Simulation summary

Formula	Space group	Case	Theory	Result
Li5Sb	R32	+1.6% biaxial strain in the (0001) plane	WC	average DOS within approximately ±0.2 eV of the Fermi level 0.404 states/eV per atom
Sb7Sn	No. 160	+1% strain applied along the [11-20] axis	AM05	average DOS within approximately ±0.2 eV of the Fermi level 0.345 states/eV per atom
PdCoOSe	R3m	+1.5% uniaxial strain along [0001]	r2SCAN	average DOS within approximately ±0.2 eV of the Fermi level 0.512 states/eV per atom; mean Fermi velocity ⟨vF⟩ 2.606 10⁵ m/s
Be3Ga	No. 187	-	PBEsol	average DOS within approximately ±0.2 eV of the Fermi level 0.204 states/eV per atom